Calculated properties

single Y adatom on suspended monolayer 1H (trigonal prismatic) MoS2 with one Mo site occupied by Nb, relaxed adsorption geometry / r²SCAN+rVV10 / Bader effective charge of Y, positive for electron loss 1.34 e / Hirshfeld atomic spin moment, Y 1.07 μB / N↑ − N↓ 2 μB / minimum Y–S separation 2.57 Å / minimum Y–Nb separation 3.42 Å
cubic Y2O3, (F_O + Ge_Y) complex, charge -2, on the Y site with 6 O at 2.25 to 2.33 Å, atom: Y with 5 O at 2.19 to 2.38 Å and 1 F at 2.20 Å, 2.2 Å from the defect / DFT (r2SCAN) / QTAIM atomic charge of Y in the ground state 2.22 e / shift in the QTAIM atomic charge of Y from its value in the defect-free crystal 0.01 e
HfZrO4 [Pc, monoclinic], (La_Hf + Y_Zr) complex, polar orthorhombic phase, Hf and Zr in alternate (001) planes, charge 0, atom: Y with 7 O at 2.19 to 2.35 Å, part of the defect / DFT (r2SCAN) / QTAIM atomic charge of Y in the ground state 2.23 e
hexagonal NbB2 [P6/mmm, hexagonal], vacancy-assisted Y migration, on the Nb sublattice, in a pair with one Nb vacancy / DFT (r2SCAN) / Q_Bader(Y), lowest-energy state 1.52 e / magnetic moment of Y in the lowest-energy state 0 μB / relaxation volume Ω_rel of the lowest-energy state 1.8 Å³ / shortest Y–B interatomic distance in the most stable configuration 2.49 Å / shortest Y–Nb interatomic distance in the most stable configuration 3.12 Å